Computed values

HSE06 on r²SCAN geometries predicts that an In atom (bonded to 6 O; 3.05 Å from the defect) at interstitial H (charge -1; as H on metal; nearest metals In at 2.0 Å, In at 2.1 Å, In at 2.8 Å, In at 3.0 Å and Zn at 3.0 Å) in a-InZnO (In:Zn = 2:1) (remark: such values missed their lab check, which had only other elements; a learned potential made the glass; usually not the lowest form at this charge; includes a lasting rearrangement of the glass) has a quadrupole coupling C_Q of ¹¹⁵In of 106 MHz.
r²SCAN predicts that an In atom (bonded to 5 O; 2.64 Å from the defect) at interstitial H (charge +1; as a hydroxyl; nearest metals Ga at 2.4 Å, In at 2.6 Å, In at 2.7 Å, Zn at 2.8 Å and In at 3.0 Å) in amorphous In-Ga-Zn oxide (In:Ga:Zn = 3:1:1) (remark: such values missed their lab check, which had only other elements; a learned potential made the glass) has a quadrupole coupling C_Q of ¹¹⁵In of 274 MHz and a field-gradient asymmetry η of 0.70.
r²SCAN with semicore states gives an In atom (bonded to 6 O at 2.01 to 2.60 Å) in In2O3 in the amorphous phase (pristine structure from quench run 5) (remark: such values missed their lab check, which had only other elements; a learned potential made the glass) a quadrupole coupling C_Q of ¹¹⁵In of -402 MHz.
LAK on r²SCAN geometries predicts that an In atom (bonded to 6 O; 2.51 Å from the defect) at interstitial H (charge -1; as a hydroxyl; nearest metals In at 2.5 Å, In at 2.5 Å, In at 2.6 Å, In at 2.8 Å and In at 3.2 Å) in a-InGaO (In:Ga = 3:1) (remark: such values missed their lab check, which had only other elements; a learned potential made the glass; metals trap two of the electrons, and in HSE06 such forms are almost never as stable as charge +1; includes a lasting rearrangement of the glass) has a quadrupole coupling C_Q of ¹¹⁵In of 155 MHz.
LAK on r²SCAN geometries gives an In atom (neighbours O at 2.13, 2.20, 2.23, 2.23, 2.28 and 2.39 Å; nearest metal Zn at 2.87 Å; 2.4 Å from the defect) at an O vacancy (charge +2; the missing O was bonded to 4 In; nearest metals In at 1.8 Å, In at 2.4 Å, In at 2.9 Å, In at 3.0 Å and Zn at 3.2 Å) in amorphous In-Zn oxide (In:Zn = 5:1) (remark: such values missed their lab check, which had only other elements; a learned potential made the glass) a quadrupole coupling C_Q of ¹¹⁵In of -221 MHz and a field-gradient asymmetry η of 0.44.
LAK on r²SCAN geometries predicts that an In atom (neighbours O at 2.06, 2.11, 2.15, 2.37 and 2.57 Å; H at 1.85 Å; nearest metal Ga at 3.28 Å; 1.85 Å from the defect) at interstitial H (charge -1; as H on metal; nearest metals In at 1.9 Å, In at 1.9 Å, Ga at 2.6 Å, In at 3.2 Å and Ga at 3.3 Å) in a-InGaO (In:Ga = 2:1) (remark: such values missed their lab check, which had only other elements; a learned potential made the glass; usually not the lowest form at this charge; includes a lasting rearrangement of the glass) has a quadrupole coupling C_Q of ¹¹⁵In of 280 MHz and a field-gradient asymmetry η of 0.71.
LAK on r²SCAN geometries predicts that an In atom (bonded to 5 O at 2.09 to 2.32 Å) in In-Ga-Zn oxide (amorphous, 2:1:3 metal atomic ratio) (pristine structure from quench run 3) (remark: such values missed their lab check, which had only other elements; a learned potential made the glass) has a quadrupole coupling C_Q of ¹¹⁵In of -167 MHz.
LAK on r²SCAN geometries gives an In atom (bonded to 6 O at 2.11 to 2.64 Å) in In-Ga-Zn oxide (amorphous, 3:2:1 metal atomic ratio) (pristine structure from quench run 3) (remark: such values missed their lab check, which had only other elements; a learned potential made the glass) a quadrupole coupling C_Q of ¹¹⁵In of 265 MHz.
HSE06 on r²SCAN geometries gives an In atom (neighbours O at 2.09, 2.12, 2.12, 2.13, 2.25 and 2.46 Å; nearest metal In at 3.10 Å; 2.59 Å from the defect) at interstitial H (charge +1; as a hydroxyl; nearest metals In at 2.5 Å, In at 2.6 Å, In at 2.6 Å, In at 2.8 Å and In at 3.1 Å) in In-Ga-Zn oxide (amorphous, 10:1:1 metal atomic ratio) (remark: such values missed their lab check, which had only other elements; a learned potential made the glass; includes a lasting rearrangement of the glass) a quadrupole coupling C_Q of ¹¹⁵In of 231 MHz and a field-gradient asymmetry η of 0.26.